{"formula": "Ta3Al", "sg": "No. 223", "xc": "r²SCAN, intrinsic part, bands filled at 300 K", "r2SCAN SHC [ħ/e S/cm]": -644, "collinear spin Hall conductivity from r2SCAN with spins parallel to the spin current [ħ/e S/cm]": 0}
{"formula": "Hf2Mo3Si", "sg": "No. 166", "xc": "r²SCAN, intrinsic part, bands filled at 300 K", "r2SCAN SHC [ħ/e S/cm]": -121, "collinear spin Hall conductivity from r2SCAN with spins parallel to the spin current [ħ/e S/cm]": 343}
{"formula": "Hf3ZrTa8Sb3As", "sg": "Pmm2", "xc": "r²SCAN, intrinsic part, bands filled at 300 K", "r2SCAN SHC [ħ/e S/cm]": -806, "collinear spin Hall conductivity from r2SCAN with spins parallel to the spin current [ħ/e S/cm]": 421}
{"formula": "Ta4MoReN4", "sg": "No. 65", "xc": "r²SCAN, intrinsic part, bands filled at 300 K", "r2SCAN SHC [ħ/e S/cm]": -146, "collinear spin Hall conductivity from r2SCAN with spins parallel to the spin current [ħ/e S/cm]": 175}